B3LYP-D4/C-PCM with no outer waters predicts that [TaF₂(OH)₄]⁻ dissolved in water (singlet octahedral complex) has a O-H bond length of the most positive H of 0.968 Å, a zero-point energy of 141.9 kJ/mol and a coordination number of Ta of 6.
HSE06 (partly with r2SCAN force constants) + T-matrix and Boltzmann transport predicts that interstitial hydrogen in GaP (gallium monophosphide) (defects of charge -1 at 1 × 10²⁰ cm⁻³, no scattering by free electrons or holes) (remark: the same calculation in r2SCAN missed its lab check on dopants that give free carriers; the defect's scattering is probably a little low; may not be converged in the phonon mesh) has a reduction of the lattice thermal conductivity at 300 K of 63 % and an added thermal resistivity at 300 K of 15 m K/kW.
transition-state theory on HSE06-D3(BJ)//r2SCAN+rVV10 gives the reaction OH* + OctSH → C8H17S* + H2O (OctSH = 1-octanethiol) on amorphous SiO₂ surface with an OH density of 4.1 nm⁻² (2.90 nm² surface unit cell, gas-phase pressure of 10 Pa) (remark: not checked against measurements; one patch of a glass that a learned potential made; the slab has a lower form) a Arrhenius activation energy of desorption of the gaseous product (250 °C) of 0.46 eV and a log10 of the rate constant of desorption of the gaseous product in s⁻¹ (250 °C) of 11.0.
r²SCAN gives H on O's site in a stack of amorphous SiO₂ between Mo(110) electrodes with 1.8 more O per nm² (1.1 Å from the terminating plane of the electrode at interface 1, local bonding 2 Mo + 1 Si, density per area 8.9×10¹³ cm⁻²) (remark: one site in one model; the defect moves or rebonds away from this site) a number of Bader electrons that the electrode gains from the defect of -0.05, a length of the H atom's shortest bond, to Mo of 1.93 Å and a Bader charge of the H atom of -0.47 e.
DD-RSH-CAM predicts that interstitial nickel in MgO (magnesium monoxide) (remark: a lower state may be missing; this method missed its lab check on levels) has an emission width at 300 K (electron capture at charge +2) of 0.87 eV.
r²SCAN predicts that a Ga atom (bonded to 4 O at 1.85 to 1.94 Å) in InGaZnO₄ (amorphous, low density, 5.24 g/cm³) (defect-free quenched configuration #2) (remark: such values missed their lab check; a learned potential made the glass) has a quadrupole coupling C_Q of ⁷¹Ga of 17.5 MHz and a field-gradient asymmetry η of 0.80.
a collision-limit estimate on ωB97M(2)//PBE0-D3(BJ) gives the gas-phase reaction [Be(NMe2)2]2 → 2 Be(NMe2)2 (remark: not checked against measurements) a log10 of an upper bound on the high-pressure rate constant in s⁻¹ (200 °C) of -4.8, a log10 of an upper bound on the high-pressure rate constant in s⁻¹ (300 °C) of -0.6 and a log10 of an upper bound on the high-pressure rate constant in s⁻¹ (400 °C) of 2.4.
PBEsol + Boltzmann transport with a constant relaxation time gives HfSb (P2₁3) (structure optimized with r2SCAN) (remark: the same calculation in r2SCAN missed its lab check on Hall coefficients for a constant mean free path; the mean Hall coefficient's sign depends on the scattering that is assumed) an ordinary weak-field Hall coefficient at 295 K (negative if electron-like) of -0.610 ×10⁻¹⁰ m³/C.
PBE0-D3(BJ)//ωB97X-D3(BJ) predicts that gaseous Co(CO)(NO)(NCMe) (name: (acetonitrile)(carbonyl)(nitrosyl)cobalt) (remark: not checked against measurements) has a vertical ionization energy of 6.59 eV and an adiabatic ionization energy of 6.38 eV.
CCSD(T)//ωB97X-D3(BJ) predicts that gaseous SCl3 (name: sulfur trichloride) has an adiabatic ionization energy of 7.92 eV and an adiabatic electron affinity of 3.95 eV.
HSE06 predicts that GaN (gallium mononitride) has an on-site force constant of Ga (softest direction) of 18.4 eV/Å², an on-site force constant of Ga (intermediate direction) of 19.4 eV/Å² and an on-site force constant of Ga (stiffest direction) of 19.4 eV/Å².
CCSD(T)//ωB97X-D3(BJ) gives the electron-induced ion-pair dissociation of gaseous Si₅H₁₂ into SiH₃⁺ and Si(SiH₃)₃⁻ (remark: not checked against measurements) a thermochemical threshold energy at 0 K of 8.76 eV.